Calculated properties

[hybrid DFT (HSE06)] Pd₇Rh in Fm3̄m, Rh-site Mn (Mn_Rh), 1 out of 4 (remark: doubtful): ΔE_sub = -4.53 eV
[DFT-PBEsol] Ga₄Sb₃As in Cm: volume = 27.0 Å³/atom